DFT results

Formula	Symmetry	System	measured	Method	Remark	Result
Sc2CuS	Cmcm	-	-	r²SCAN	-	volume 17.7 Å³ per atom
cubic aluminum nitride	No. 216	point defect Au_Al, 1-in-16 replacement	undoped AlN (zinc blende, F-43m): band gap 5.34 eV (indirect)	MS-B86bl	-	computed widest gap near the Fermi level 2.361 eV; computed gap between filled and empty levels 0.000 eV
cubic Hf₄Co₇Si₆	No. 229	point defect Al_Co (6-fold site), 1-in-14 replacement	-	PBEsol+DMFT	-	largest lasting moment of a d shell in the paramagnet 0.165 μB; largest instantaneous moment of a d shell 1.415 μB
tetragonal NiGa₅	No. 140	point defect Mn_Ni, 1-in-4 replacement	-	LDA	doubtful	density of states within about 0.4 eV of the Fermi level 0.397 states/eV per atom
rhombohedral Mg₂Sc₂Ag₃(0001) surface	No. 166	film thickness 7.1 Å	-	HSE06	doubtful	work function 3.72 eV
cubic TaPtIn	No. 216	-	-	r²SCAN	-	shear modulus (Hill average) 72.81 GPa; Young's modulus (Hill average) 191.8 GPa; elastic constant C11 255.4 GPa; elastic constant C12 135.0 GPa; elastic constant C44 82.65 GPa; Poisson's ratio (Hill average) 0.317
monoclinic cobalt phosphoselenide	No. 14	-	-	PET-OMat-S (machine-learned potential)	-	volume 15.1 Å³ per atom
hexagonal HfAu₂Al(10-10) surface	No. 194	film thickness 3.8 Å	-	BEEF-vdW	-	density of states within about 0.2 eV of the Fermi level 1.124 states/eV per atom